HSE06 (partly with r2SCAN force constants) + T-matrix and Boltzmann transport predicts that $\mathrm{Zr_{Si}}$ in β-silicon carbide (charge state q = 0) (remark: the same calculation in r2SCAN missed its lab check; may not be converged in the phonon mesh; from a small supercell, whose images affect the defect strongly) has a κ$_{ph}$ (T = 300 K, n$_{def}$ = 1 × 10¹⁷ cm⁻³) of 536 W/(m K), a κ$_L$ at 300 K with 1 × 10¹⁸ defects/cm³ of 502 W/(m K), a k$_L$ (300 K, defect conc. 1e19 cm⁻³) of 394 W/(m K) and a lattice thermal conductivity (LTC) with 1 × 10^20 defects/cm^3 at T = 300 K of 213 W/(m K).

HSE06 (partly with r2SCAN force constants) + T-matrix and Boltzmann transport gives $\mathrm{Zn_{Ga}}$ in zincblende gallium phosphide [F$\bar{4}$3m] (q = -1, defect density 1×10²⁰ cm⁻³, without phonon-carrier scattering) (remark: the same calculation in r2SCAN missed its lab check on dopants that give free carriers; the defect's scattering is probably a little low) a κ$_L$ (300 K, defect IFC perturbation only) of 91.6 W/(m K).

HSE06 (partly with r2SCAN force constants) + T-matrix and Boltzmann transport predicts that $\mathrm{Mg_{In}}$ in cubic indium(III) oxide (indium site of C2 point symmetry, charge q = -1, scattering from mobile carriers omitted) (remark: the same calculation in r2SCAN missed its lab check on dopants that give free carriers; the defect's scattering is probably a little low) has a κ$_{ph}$ (T = 300 K, n$_{def}$ = 1 × 10¹⁷ cm⁻³) of 12.8 W/(m K), a κ$_L$ at 300 K with 1 × 10¹⁸ defects/cm³ of 12.7 W/(m K), a k$_L$ (300 K, defect conc. 1e19 cm⁻³) of 12.7 W/(m K), a lattice thermal conductivity (LTC) with 1 × 10^20 defects/cm^3 at T = 300 K of 12.2 W/(m K) and a κ$_{ph}$ (T = 300 K, n$_{def}$ = 1 × 10²¹ cm⁻³) of 9.52 W/(m K).

PBEsol (partly with r2SCAN force constants) + T-matrix and Boltzmann transport predicts that Mn on Al's site in α-Al2O3 [R-3c] (charge -1, 5 unpaired electrons, no free-carrier scattering, 1e20 defects/cm³, averaged over directions) (remark: the same calculation in r2SCAN missed its lab check on dopants that give free carriers; the defect's scattering is probably a little low; leaves out scattering by the defect's spin or reorientation) has a lattice thermal conductivity κ$_L$ at 300 K for a boundary mean free path of 20 nm of 10.9 W/(m K), a lattice thermal conductivity κ$_L$ at 300 K for a boundary mean free path of 100 nm of 17.2 W/(m K) and a lattice thermal conductivity κ$_L$ at 300 K for a boundary mean free path of 1000 nm of 24.9 W/(m K).

PBEsol (partly with r2SCAN force constants) + T-matrix and Boltzmann transport predicts that $\mathrm{Se_{Si}}$ in silicon-I (q = +1, 1 unpaired spin, without phonon-carrier scattering) (remark: the same calculation in r2SCAN missed its lab check on dopants that give free carriers; leaves out scattering by the defect's spin or reorientation; from a small supercell, whose images affect the defect strongly) has a κ$_{ph}$ (T = 300 K, n$_{def}$ = 1 × 10¹⁷ cm⁻³) of 131 W/(m K), a κ$_L$ at 300 K with 1 × 10¹⁸ defects/cm³ of 128 W/(m K), a k$_L$ (300 K, defect conc. 1e19 cm⁻³) of 110 W/(m K) and a lattice thermal conductivity (LTC) with 1 × 10^20 defects/cm^3 at T = 300 K of 65.6 W/(m K).

r2SCAN + T-matrix and Boltzmann transport predicts that $\mathrm{As_{Mg}}$ in B1 magnesium oxide (q = +3, defect density 1×10²⁰ cm⁻³, without phonon-carrier scattering) (remark: this method missed its lab check on dopants that give free carriers; the defect's scattering is probably a little low) has a lattice thermal conductivity κ$_L$ at 300 K for a boundary mean free path of 20 nm of 15.7 W/(m K), a lattice thermal conductivity κ$_L$ at 300 K for a boundary mean free path of 100 nm of 23.9 W/(m K) and a lattice thermal conductivity κ$_L$ at 300 K for a boundary mean free path of 1000 nm of 31.9 W/(m K).

PBEsol (partly with r2SCAN force constants) + T-matrix and Boltzmann transport predicts that Ca on In's site in ZnInGaO4 [R3m] (ordered model, charge -1, no free-carrier scattering, 1e20 defects/cm³, averaged over directions) (remark: the same calculation in r2SCAN missed its lab check on dopants that give free carriers; the real, disordered material conducts heat much less well) has a κ$_{lat}$ at 300 K with the defects modeled as pure mass disorder of 21.9 W/(m K).

PBEsol (partly with r2SCAN force constants) + T-matrix and Boltzmann transport predicts that $\mathrm{Cl_{N}}$ in wurtzite aluminum nitride (1 x 10^20 uncharged defects per cm³, chlorine relaxed away from the ideal site) (remark: the same calculation in r2SCAN missed its lab check; the change in the bonds probably reaches beyond the atoms calculated) has a lattice thermal conductivity perpendicular to the c axis at 300 K of 80.8 W/(m K) and a κ$_L$ ∥ c at 300 K of 89.5 W/(m K).

r2SCAN + T-matrix and Boltzmann transport predicts that Sb on B's site in BN [F-43m] (neutral) (remark: this method missed its lab check) has a κ$_{ph}$ (T = 300 K, n$_{def}$ = 1 × 10¹⁷ cm⁻³) of 806 W/(m K), a κ$_L$ at 300 K with 1 × 10¹⁸ defects/cm³ of 753 W/(m K), a k$_L$ (300 K, defect conc. 1e19 cm⁻³) of 537 W/(m K) and a lattice thermal conductivity (LTC) with 1 × 10^20 defects/cm^3 at T = 300 K of 207 W/(m K).

PBEsol (partly with r2SCAN force constants) + T-matrix and Boltzmann transport gives $\mathrm{Be_{Ga}}$ in cubic gallium arsenide (q = -1, defect density 1×10²⁰ cm⁻³, without phonon-carrier scattering) (remark: the same calculation in r2SCAN missed its lab check on dopants that give free carriers; the defect's scattering is probably a little low) a κ$_L$ (300 K, defect IFC perturbation only) of 33.1 W/(m K).

PBEsol (partly with r2SCAN force constants) + T-matrix and Boltzmann transport predicts that Ge on As's site in zinc-blende AlAs [F-43m] (charge -1, no free-carrier scattering, 1e20 defects/cm³) (remark: the same calculation in r2SCAN missed its lab check on dopants that give free carriers; the defect's scattering is probably a little low; the change in the bonds probably reaches beyond the atoms calculated) has a lattice thermal conductivity κ$_L$ at 300 K for a boundary mean free path of 20 nm of 7.43 W/(m K), a lattice thermal conductivity κ$_L$ at 300 K for a boundary mean free path of 100 nm of 18.2 W/(m K) and a lattice thermal conductivity κ$_L$ at 300 K for a boundary mean free path of 1000 nm of 39.8 W/(m K).

r2SCAN + T-matrix and Boltzmann transport gives Sc on Ga's site in beta-Ga2O3 [C2/m] (octahedral Ga site, neutral, 1e20 defects/cm³, averaged over directions) (remark: this method missed its lab check) a κ$_{lat}$ at 300 K with the defects modeled as pure mass disorder of 18.5 W/(m K) and a κ$_L$ (300 K, defect IFC perturbation only) of 18.1 W/(m K).

HSE06 (partly with r2SCAN force constants) + T-matrix and Boltzmann transport gives $\mathrm{Nb_{Sn}}$ in rutile tin dioxide [P4$_2$/mnm] (+1 charge state, 1 × 10²⁰ defects per cm³, excluding scattering by free carriers, isotropic average) (remark: the same calculation in r2SCAN missed its lab check on dopants that give free carriers; the defect's scattering is probably a little low; the change in the bonds probably reaches beyond the atoms calculated) a κ$_L$ (300 K, defect IFC perturbation only) of 40.7 W/(m K).

r2SCAN + T-matrix and Boltzmann transport predicts that $\mathrm{Fe_{Si}}$ in beta-silicon nitride (q = -2, S = 4/2, without phonon–carrier scattering, n$_{def}$ = 1×10²⁰ cm⁻³) (remark: this method missed its lab check on dopants that give free carriers; the defect's scattering is probably a little low; leaves out scattering by the defect's spin or reorientation; may not be converged in the phonon mesh; this method makes the pure crystal's conductivity far too high) has a lattice thermal conductivity perpendicular to the c axis at 300 K of 53.9 W/(m K) and a κ$_L$ ∥ c at 300 K of 92.2 W/(m K).

PBEsol (partly with r2SCAN force constants) + T-matrix and Boltzmann transport gives Al on B's site in cubic BAs [F-43m] (neutral, 1e20 defects/cm³) (remark: the same calculation in r2SCAN missed its lab check) a lattice thermal conductivity κ$_L$ at 300 K for a boundary mean free path of 20 nm of 18.6 W/(m K), a lattice thermal conductivity κ$_L$ at 300 K for a boundary mean free path of 100 nm of 51.4 W/(m K) and a lattice thermal conductivity κ$_L$ at 300 K for a boundary mean free path of 1000 nm of 110 W/(m K).

PBEsol (partly with r2SCAN force constants) + T-matrix and Boltzmann transport gives $\mathrm{Si_{P}}$ in B3 aluminum phosphide (q = -1, defect density 1×10²⁰ cm⁻³, without phonon-carrier scattering) (remark: the same calculation in r2SCAN missed its lab check on dopants that give free carriers; the defect's scattering is probably a little low; the change in the bonds probably reaches beyond the atoms calculated) a lattice thermal conductivity κ$_L$ at 300 K for a boundary mean free path of 20 nm of 11.0 W/(m K), a lattice thermal conductivity κ$_L$ at 300 K for a boundary mean free path of 100 nm of 24.7 W/(m K) and a lattice thermal conductivity κ$_L$ at 300 K for a boundary mean free path of 1000 nm of 48.8 W/(m K).

PBEsol (partly with r2SCAN force constants) + T-matrix and Boltzmann transport gives $\mathrm{Si_{i}}$ in diamond-cubic germanium [Fd$\bar{3}$m] (q = +2, defect density 1×10²⁰ cm⁻³, without phonon-carrier scattering) (remark: the same calculation in r2SCAN missed its lab check on dopants that give free carriers; from a small supercell, whose images affect the defect strongly; the host's gap nearly or wholly closes in this functional) a lattice thermal conductivity κ$_L$ at 300 K for a boundary mean free path of 20 nm of 5.64 W/(m K), a lattice thermal conductivity κ$_L$ at 300 K for a boundary mean free path of 100 nm of 10.6 W/(m K) and a lattice thermal conductivity κ$_L$ at 300 K for a boundary mean free path of 1000 nm of 19.4 W/(m K).

r2SCAN + T-matrix and Boltzmann transport predicts that $\mathrm{O_{P}}$ in c-boron phosphide (charge-neutral paramagnetic centers with 1 unpaired electron, N$_{def}$ = 1×10^20 cm^-3) (remark: this method missed its lab check; leaves out scattering by the defect's spin or reorientation) has a κ$_{lat}$ at 300 K with the defects modeled as pure mass disorder of 390 W/(m K) and a κ$_L$ (300 K, defect IFC perturbation only) of 218 W/(m K).

r2SCAN + T-matrix and Boltzmann transport gives $\mathrm{B_{Hf}}$ in baddeleyite-type hafnia (q = -1, B relaxed off-site to a vacancy–interstitial-like geometry, no electron–phonon scattering, defect density 1e20 cm⁻³, isotropic average) (remark: this method missed its lab check on dopants that give free carriers; the host's anharmonic force constants fit less well than usual) a κ$_{lat}$ at 300 K with the defects modeled as pure mass disorder of 12.2 W/(m K).

HSE06 (partly with r2SCAN force constants) + T-matrix and Boltzmann transport predicts that an erbium-on-indium substitution in zinc-blende InAs (charge q = 0, n_def = 1×10²⁰ cm⁻³) (remark: the same calculation in r2SCAN missed its lab check) has a lattice thermal conductivity κ$_L$ at 300 K for a boundary mean free path of 20 nm of 2.87 W/(m K), a lattice thermal conductivity κ$_L$ at 300 K for a boundary mean free path of 100 nm of 5.56 W/(m K) and a lattice thermal conductivity κ$_L$ at 300 K for a boundary mean free path of 1000 nm of 9.77 W/(m K).

r2SCAN + T-matrix and Boltzmann transport predicts that $\mathrm{Ni_{C}}$ in carbon (C) [Fd$\bar{3}$m] (charge state -1, 3 unpaired electrons, free-carrier scattering neglected) (remark: this method missed its lab check on dopants that give free carriers; leaves out scattering by the defect's spin or reorientation) has a κ$_{ph}$ (T = 300 K, n$_{def}$ = 1 × 10¹⁷ cm⁻³) of 2320 W/(m K), a κ$_L$ at 300 K with 1 × 10¹⁸ defects/cm³ of 2170 W/(m K), a k$_L$ (300 K, defect conc. 1e19 cm⁻³) of 1560 W/(m K) and a lattice thermal conductivity (LTC) with 1 × 10^20 defects/cm^3 at T = 300 K of 607 W/(m K).

r2SCAN + T-matrix and Boltzmann transport predicts that $\mathrm{Cu_{Al}}$ in B3 aluminum antimonide (q = -2, defect density 1×10²⁰ cm⁻³, without phonon-carrier scattering) (remark: this method missed its lab check on dopants that give free carriers; the defect's scattering is probably a little low) has a κ$_L$ (300 K, defect IFC perturbation only) of 44.5 W/(m K).